When ordered Ga0.25Al0.75P0.5Sb0.5 (Amm2, orthorhombic) (-3% [001] uniaxial strain) is calculated with optB88-vdW, the harmonic average of the effective mass of holes over crystal directions is 0.205 m₀. When wurtzite CuH (+2.4% biaxial strain parallel to (0001), zero out-of-plane strain) is calculated with TPSS, the harmonic average of the effective mass of holes over crystal directions is 0.511 m₀. When InPF6 (R-3, rhombohedral) is calculated with AM05, the harmonic average of the effective mass of holes over crystal directions is 2.957 m₀. When ordered Y3Sc0.5In0.5N4 (P2/m, monoclinic) (+0.8% [100] uniaxial strain) is calculated with DFT-PBEsol, the harmonic average of the effective mass of holes over crystal directions is 0.431 m₀, the E_strained − E_unstrained is 0.733 meV/atom and the σ (uniaxial, tension positive) is 2.236 GPa.